DFT results

crystal  case  theory  highest occupied level of the slab (before the step, relative to vacuum) [eV]  lowest unoccupied level of the slab (before the step, relative to vacuum) [eV]  change in the cell's outward dipole (at the transition state, from the surface before the step) [e Å]  Hirshfeld charge of the reacting Ti atom (at the transition state) [e]
OH-terminated α-cristobalite SiO2(101) with 4.9 OH nm⁻² as single silanols  reaction O-Ti(C5Me5)(OMe)2* + H2O → O-Ti(C5Me5)(OH)(OMe)* + MeOH (co-reactant's ligand exchange; following O-H* + Ti(C5Me5)(OMe)3 → O-Ti(C5Me5)(OMe)2* + MeOH; the grafted Ti is bonded to one O of the surface), slab area 1.63 nm² per cell  r2SCAN+rVV10  -5.42  -2.03  0.10  0.91